Calculated properties

When a surface Hf atom (bonded to 6 O; 0.8 Å below the adsorbate-free surface's top heavy atom) beside intact adsorbed HCOOH on bare monoclinic HfO2(001) (coverage 0.95 per nm²) is calculated with HSE06 ΔSCF on r2SCAN+rVV10 geometries (remark: its lab check passed, but had no case like this; the surface is metastable, as it has a lower form; its calibration, in a metal, may not carry over; at best metastable, as a reacted form is lower; a bond of the surface opens; less sure for a transition metal in a compound), the Hf 4f7/2 BE (vs. E_vac of the adsorbate-free surface, one-point calibration to experiment) is 22.29 eV.